Formula  Space group  System  Functional  Remark  Three-axis-averaged transverse orbital Δρ/ρ(0) at Bℓ = 100 T nm (ℓ the mean free path) [%]  Three-axis-averaged transverse orbital Δρ/ρ(0) at Bℓ = 1000 T nm (ℓ the mean free path) [%]  Orbital Δρ∥/ρ0 averaged over three axes at Bℓ = 100 T·nm [%]  Orbital Δρ∥/ρ0 averaged over three axes at Bℓ = 1000 T·nm [%]
Pt5AgP  P4/mmm  r2SCAN-optimized geometry  r2SCAN + Boltzmann transport with a constant mean free path  not checked against measurements; the lattice has imaginary phonons at 295 K in one or more functionals  2.3  57  0.82  18